LDA gives the (001) surface plane of CsAuSe$_{2}$S (C2/c, monoclinic) (7.0 Å film) an electron affinity of 3.44 eV. mBEEF predicts that a (010)-oriented film of beryllium zinc telluride (BeZnTe$_{2}$) (about 8 Å thick ({11-20} on the underlying hexagonal axes), with S for the outermost Te) has an electron affinity of 3.15 eV. LDA predicts that the (100) surface plane of intermetallic Ca$_{2}$CdBi$_{2}$ (Cmc2$_{1}$, orthorhombic) (4.7 Å film) has an electron affinity of 4.03 eV. PBEsol gives the (100) surface plane of sodium calcium bismuth hydride (NaCa$_{3}$Bi$_{2}$H) (Immm, orthorhombic) (4.6 Å film) an electron affinity of 2.17 eV. r²SCAN predicts that the (010) surface plane of BaAu$_{2}$GeTe$_{4}$ (I222, orthorhombic) (7.9 Å film) has an electron affinity of 4.26 eV. HSE06 predicts that the (11$\bar{2}$0) surface plane of strontium nickel fluoride (SrNi$_{2}$F$_{6}$) (P$\bar{3}$1m, trigonal) (5.2 Å film) has an electron affinity of 3.11 eV. HSEsol predicts that a (101)-oriented film of LaOBr (about 14 Å thick) has an electron affinity of 0.89 eV. PBEsol gives the (110) surface plane of sodium radium iridium hydride (NaRaIrH$_{6}$) (F$\bar{4}$3m, cubic) (5.6 Å film) an electron affinity of 1.23 eV. HISS gives the (110) surface of Sr2SnO4 (Cmce) (5.2 Å film) an electron affinity of 1.57 eV. vdW-DF3-opt2 gives the (001) surface plane of Pb$_{4}$Se$_{3}$Te (P2$_{1}$/m, monoclinic) (10.1 Å film) an electron affinity of 4.05 eV. vdW-DF2 predicts that the (100) surface of BeZnSn2As4 (I-42m) (14.4 Å film) has an electron affinity of 4.59 eV. PBEsol gives the (010) surface plane of rubidium calcium zinc sulfide (Rb$_{2}$CaZn$_{2}$S$_{4}$) (C2/m, monoclinic) (5.9 Å film) an electron affinity of 2.74 eV. HISS gives the (100) surface plane of GaB$_{4}$As$_{5}$ (Imm2, orthorhombic) (6.9 Å film) an electron affinity of 4.44 eV. TM gives the (100) surface plane of BiPO$_{4}$ (Cmcm, orthorhombic) (10.5 Å film) an electron affinity of 3.92 eV. r2SCAN+rVV10 predicts that the (010) surface plane of Ga$_{3}$NP$_{2}$ (Imm2, orthorhombic) (10.9 Å film) has an electron affinity of 4.74 eV. LDA predicts that the (010) surface plane of Ag$_{2}$TeS$_{2}$Se (Cmc2$_{1}$, orthorhombic) (4.2 Å film) has an electron affinity of 4.20 eV. r²SCAN predicts that the (110) surface plane of lead sulfide (PbS$_{2}$) (Pa$\bar{3}$, cubic) (9.7 Å film) has an electron affinity of 3.22 eV. r²SCAN predicts that the (100) surface of MgZn2Se3 (I-4m2) (4.0 Å film) has an electron affinity of 3.20 eV. r²SCAN predicts that the (001) surface of RbNa2AuO2 (Pnnm) (10.1 Å film) has an electron affinity of 1.73 eV. HSE06 gives a (001)-oriented film of calcium titanium fluoride (CaTiF$_{6}$) (about 8 Å thick, with Br for the outermost F) an electron affinity of 4.40 eV. r²SCAN gives the (110) surface plane of lanthanum titanium oxide (La$_{2}$Ti$_{2}$O$_{7}$) (C2/m, monoclinic) (11.6 Å film) an electron affinity of 1.80 eV. WC gives a freestanding sheet of tungsten molybdenum sulfide (WMo$_{2}$S$_{6}$) an electron affinity of 4.16 eV. r²SCAN predicts that the (11$\bar{2}$0) surface plane of beryllium zinc selenide (Be$_{2}$Zn$_{3}$Se$_{5}$) (R3m, rhombohedral) (7.7 Å film) has an electron affinity of 3.20 eV. HISS gives a freestanding sheet of RhTeBr (P3m1, trigonal) (2 layers) (remark: doubtful) an electron affinity of 3.86 eV.